First-principles data

We ran r2SCAN+SOC on Hf substituting for Zr in Zr4PtGa [I422] (1 in 16) (remark: doubtful: it includes the strain energy of another functional's geometry) and found that its substitution energy is 0.1 eV.
We ran rVV10 on Sn substituting for Te in 1T-TiTe2 [P-3m1] (1 in 18) and found that its substitution energy is 1.5 eV.
We ran DFT-HSE06 on Ta substituting for Rh in CsCl-type RhIn [Pm-3m] (1 in 16) and found that its substitution energy is 3.1 eV.
When vanadium-site silver in A15 V3Pd (1 in 24) is calculated with r2SCAN+rVV10, the substitution energy is 1.1 eV.